First-principles data

Al4 Ba1 O7 (space group Pnma, no. 62), Va_Ba^{×}, barium-rich environment / r²SCAN / formation energy 11.09 eV
Ge1 O5 Sc2 (space group C2/c, no. 15), Va_Ge^{×}, 8f position, fractional coordinates 0.17, 0.39, 0.54, germanium-rich environment / r²SCAN / formation energy 9.60 eV